Formula; Space group; System; Theory; Result
SnSe5 (100) surface; C2/m, No. 12; terminated by 2 Se, with SnSe beneath; r²SCAN+rVV10; calculated gap at face 0.49 eV
fluoborite (Mg3(BO3)F3); -; Cl_O; HSE06; "transition level above valence band (+1/-1) 5.41 eV; transition level below conduction band (+1/-1) 2.18 eV"